formula; symmetry; system; method; remark; result
K₃Ni₂O₄; Cmcm; temperature: 300; r2SCAN+U; without scattering by spins; "largest principal value of the r2SCAN+U BTE lattice thermal conductivity tensor at 300 K 4.48 W/m·K; average κL at 300 K without isotope scattering (r2SCAN+U, phonon BTE) 2.81 W/m·K; κL along a at 300 K (BTE, r2SCAN+U) 1.77 W/m·K; lattice thermal conductivity along the b axis at 300 K (BTE, r2SCAN+U) 4.48 W/m·K; lattice thermal conductivity along the c axis at 300 K (BTE, r2SCAN+U) 1.87 W/m·K"
MgTi(BO₃)₂; R3̄; temperature: 300; r2SCAN+U; -; "largest principal value of the r2SCAN+U BTE lattice thermal conductivity tensor at 300 K 15.35 W/m·K; average κL at 300 K without isotope scattering (r2SCAN+U, phonon BTE) 13.99 W/m·K; four-phonon contribution to the total scattering rate of heat-carrying phonons at 300 K (BTE, r2SCAN+U) 4.7 %; Λ50 (r2SCAN+U phonon BTE, 300 K) 25.6 nm; κL along a at 300 K (BTE, r2SCAN+U) 15.35 W/m·K; lattice thermal conductivity along the b axis at 300 K (BTE, r2SCAN+U) 15.35 W/m·K"
AlCr(BO₃)₂; R3̄; temperature: 300; r2SCAN+U; without scattering by spins; "largest principal value of the r2SCAN+U BTE lattice thermal conductivity tensor at 300 K 43.10 W/m·K; average κL at 300 K without isotope scattering (r2SCAN+U, phonon BTE) 41.84 W/m·K; κL along a at 300 K (BTE, r2SCAN+U) 43.10 W/m·K; lattice thermal conductivity along the b axis at 300 K (BTE, r2SCAN+U) 43.10 W/m·K; lattice thermal conductivity along the c axis at 300 K (BTE, r2SCAN+U) 37.09 W/m·K"
LiFe₂AlRh₂O₈; P4₃2₁2; temperature: 300, grain: 50; r2SCAN+U; without scattering by spins; "largest principal value of the r2SCAN+U BTE lattice thermal conductivity tensor at 300 K 21.77 W/m·K; average κL at 300 K without isotope scattering (r2SCAN+U, phonon BTE) 21.87 W/m·K; κL along a at 300 K (BTE, r2SCAN+U) 21.77 W/m·K; lattice thermal conductivity along the b axis at 300 K (BTE, r2SCAN+U) 21.77 W/m·K; lattice thermal conductivity along the c axis at 300 K (BTE, r2SCAN+U) 21.72 W/m·K"
MoO₃; P2₁; temperature: 300; r2SCAN+U; -; "largest principal value of the r2SCAN+U BTE lattice thermal conductivity tensor at 300 K 4.34 W/m·K; average κL at 300 K without isotope scattering (r2SCAN+U, phonon BTE) 3.61 W/m·K; four-phonon contribution to the total scattering rate of heat-carrying phonons at 300 K (BTE, r2SCAN+U) 7.1 %; Λ50 (r2SCAN+U phonon BTE, 300 K) 12.3 nm; κL along a at 300 K (BTE, r2SCAN+U) 3.13 W/m·K; lattice thermal conductivity along the b axis at 300 K (BTE, r2SCAN+U) 4.34 W/m·K"
DyMoO₃; Pnma; temperature: 300; r2SCAN+U; without scattering by spins; "largest principal value of the r2SCAN+U BTE lattice thermal conductivity tensor at 300 K 1.91 W/m·K; average κL at 300 K without isotope scattering (r2SCAN+U, phonon BTE) 1.75 W/m·K; κL along a at 300 K (BTE, r2SCAN+U) 1.45 W/m·K; lattice thermal conductivity along the b axis at 300 K (BTE, r2SCAN+U) 1.84 W/m·K; lattice thermal conductivity along the c axis at 300 K (BTE, r2SCAN+U) 1.91 W/m·K"
Mg3MnO4; Pm-3m; temperature: 300; r2SCAN+U; without scattering by spins; "largest principal value of the r2SCAN+U BTE lattice thermal conductivity tensor at 300 K 23.96 W/m·K; average κL at 300 K without isotope scattering (r2SCAN+U, phonon BTE) 24.60 W/m·K; κL along a at 300 K (BTE, r2SCAN+U) 23.96 W/m·K; lattice thermal conductivity along the b axis at 300 K (BTE, r2SCAN+U) 23.96 W/m·K; lattice thermal conductivity along the c axis at 300 K (BTE, r2SCAN+U) 23.96 W/m·K"
Zn3MoO4; P42/mmc; temperature: 300; r2SCAN+U; without scattering by spins; "largest principal value of the r2SCAN+U BTE lattice thermal conductivity tensor at 300 K 23.06 W/m·K; average κL at 300 K without isotope scattering (r2SCAN+U, phonon BTE) 23.86 W/m·K; κL along a at 300 K (BTE, r2SCAN+U) 23.06 W/m·K; lattice thermal conductivity along the b axis at 300 K (BTE, r2SCAN+U) 23.06 W/m·K; lattice thermal conductivity along the c axis at 300 K (BTE, r2SCAN+U) 19.25 W/m·K"
Mg3NiO4; Pm-3m; temperature: 300, grain: 20; r2SCAN+U; without scattering by spins; "largest principal value of the r2SCAN+U BTE lattice thermal conductivity tensor at 300 K 39.09 W/m·K; average κL at 300 K without isotope scattering (r2SCAN+U, phonon BTE) 41.27 W/m·K; κL along a at 300 K (BTE, r2SCAN+U) 39.09 W/m·K; lattice thermal conductivity along the b axis at 300 K (BTE, r2SCAN+U) 39.09 W/m·K; lattice thermal conductivity along the c axis at 300 K (BTE, r2SCAN+U) 39.09 W/m·K"
HgNiO2; R-3m; temperature: 300; r2SCAN+U; without scattering by spins; "largest principal value of the r2SCAN+U BTE lattice thermal conductivity tensor at 300 K 29.74 W/m·K; average κL at 300 K without isotope scattering (r2SCAN+U, phonon BTE) 21.92 W/m·K; κL along a at 300 K (BTE, r2SCAN+U) 17.24 W/m·K; lattice thermal conductivity along the b axis at 300 K (BTE, r2SCAN+U) 17.24 W/m·K; lattice thermal conductivity along the c axis at 300 K (BTE, r2SCAN+U) 29.74 W/m·K"
MgNi(BO₃)₂; R3̄; temperature: 300; r2SCAN+U; -; "largest principal value of the r2SCAN+U BTE lattice thermal conductivity tensor at 300 K 30.54 W/m·K; average κL at 300 K without isotope scattering (r2SCAN+U, phonon BTE) 26.30 W/m·K; four-phonon contribution to the total scattering rate of heat-carrying phonons at 300 K (BTE, r2SCAN+U) 3.2 %; Λ50 (r2SCAN+U phonon BTE, 300 K) 46.9 nm; κL along a at 300 K (BTE, r2SCAN+U) 30.54 W/m·K; lattice thermal conductivity along the b axis at 300 K (BTE, r2SCAN+U) 30.54 W/m·K"
LiFe2GaRh2O8; P43212; temperature: 300, grain: 50; r2SCAN+U; without scattering by spins; "largest principal value of the r2SCAN+U BTE lattice thermal conductivity tensor at 300 K 20.54 W/m·K; average κL at 300 K without isotope scattering (r2SCAN+U, phonon BTE) 20.31 W/m·K; κL along a at 300 K (BTE, r2SCAN+U) 20.10 W/m·K; lattice thermal conductivity along the b axis at 300 K (BTE, r2SCAN+U) 20.10 W/m·K; lattice thermal conductivity along the c axis at 300 K (BTE, r2SCAN+U) 20.54 W/m·K"
NiCoO₂; R3̄m; temperature: 300, grain: 20; r2SCAN+U; without scattering by spins; "largest principal value of the r2SCAN+U BTE lattice thermal conductivity tensor at 300 K 26.79 W/m·K; average κL at 300 K without isotope scattering (r2SCAN+U, phonon BTE) 24.66 W/m·K; κL along a at 300 K (BTE, r2SCAN+U) 23.00 W/m·K; lattice thermal conductivity along the b axis at 300 K (BTE, r2SCAN+U) 23.00 W/m·K; lattice thermal conductivity along the c axis at 300 K (BTE, r2SCAN+U) 26.79 W/m·K"
Cu₂Ta₄O₁₁; C2/c; temperature: 300; r2SCAN+U; -; "largest principal value of the r2SCAN+U BTE lattice thermal conductivity tensor at 300 K 2.94 W/m·K; average κL at 300 K without isotope scattering (r2SCAN+U, phonon BTE) 2.11 W/m·K; four-phonon contribution to the total scattering rate of heat-carrying phonons at 300 K (BTE, r2SCAN+U) 17.4 %; Λ50 (r2SCAN+U phonon BTE, 300 K) 4.2 nm; κL along a at 300 K (BTE, r2SCAN+U) 1.89 W/m·K; lattice thermal conductivity along the b axis at 300 K (BTE, r2SCAN+U) 1.55 W/m·K"
MgVO₂; R3̄m; temperature: 300; r2SCAN+U; without scattering by spins; "largest principal value of the r2SCAN+U BTE lattice thermal conductivity tensor at 300 K 32.50 W/m·K; average κL at 300 K without isotope scattering (r2SCAN+U, phonon BTE) 32.63 W/m·K; κL along a at 300 K (BTE, r2SCAN+U) 29.95 W/m·K; lattice thermal conductivity along the b axis at 300 K (BTE, r2SCAN+U) 29.95 W/m·K; lattice thermal conductivity along the c axis at 300 K (BTE, r2SCAN+U) 32.50 W/m·K"
Mg₃VO₄; Pm3̄m; temperature: 300; r2SCAN+U; without scattering by spins; "largest principal value of the r2SCAN+U BTE lattice thermal conductivity tensor at 300 K 44.63 W/m·K; average κL at 300 K without isotope scattering (r2SCAN+U, phonon BTE) 46.92 W/m·K; κL along a at 300 K (BTE, r2SCAN+U) 44.63 W/m·K; lattice thermal conductivity along the b axis at 300 K (BTE, r2SCAN+U) 44.63 W/m·K; lattice thermal conductivity along the c axis at 300 K (BTE, r2SCAN+U) 44.63 W/m·K"
NiAl₂O₄; Imma; temperature: 300; r2SCAN+U; without scattering by spins; "largest principal value of the r2SCAN+U BTE lattice thermal conductivity tensor at 300 K 39.40 W/m·K; average κL at 300 K without isotope scattering (r2SCAN+U, phonon BTE) 39.37 W/m·K; κL along a at 300 K (BTE, r2SCAN+U) 39.40 W/m·K; lattice thermal conductivity along the b axis at 300 K (BTE, r2SCAN+U) 38.37 W/m·K; lattice thermal conductivity along the c axis at 300 K (BTE, r2SCAN+U) 37.53 W/m·K"
CuBe₃AlO₅; R3m; temperature: 300, grain: 20; r2SCAN+U; -; "largest principal value of the r2SCAN+U BTE lattice thermal conductivity tensor at 300 K 110.54 W/m·K; average κL at 300 K without isotope scattering (r2SCAN+U, phonon BTE) 87.15 W/m·K; four-phonon contribution to the total scattering rate of heat-carrying phonons at 300 K (BTE, r2SCAN+U) 6.7 %; Λ50 (r2SCAN+U phonon BTE, 300 K) 51.7 nm; κL along a at 300 K (BTE, r2SCAN+U) 110.54 W/m·K; lattice thermal conductivity along the b axis at 300 K (BTE, r2SCAN+U) 110.54 W/m·K"
CsCuO; I41/acd; temperature: 300; r2SCAN+U; -; "largest principal value of the r2SCAN+U BTE lattice thermal conductivity tensor at 300 K 0.61 W/m·K; average κL at 300 K without isotope scattering (r2SCAN+U, phonon BTE) 0.49 W/m·K; four-phonon contribution to the total scattering rate of heat-carrying phonons at 300 K (BTE, r2SCAN+U) 26.1 %; Λ50 (r2SCAN+U phonon BTE, 300 K) 6.5 nm; κL along a at 300 K (BTE, r2SCAN+U) 0.43 W/m·K; lattice thermal conductivity along the b axis at 300 K (BTE, r2SCAN+U) 0.43 W/m·K"